Calculated properties

monoclinic Mg(HSeO3)2·4H2O (C2/c) | r2SCAN+rVV10 | modulus of elasticity in shear: 10.9 GPa | elastic modulus: 29.4 GPa | Poisson's ratio ν: 0.35 | density ρ: 2.48 g/cm^3 | incompressibility K: 31.0 GPa | AU: 2.4